First-principles data

crystal  system  theory  result
rutile tin dioxide  F interstitial (Fᵢ)  DFT (r2SCAN)  shortest F–O bond length, q = -1 2.32 Å
wurtzite zinc oxide  F interstitial (Fᵢ)  DD-RSH-CAM  shortest F–O bond length, q = +1 1.43 Å; shortest F–Zn bond length, q = 0 1.93 Å; shortest F–Zn bond length, q = -1 1.99 Å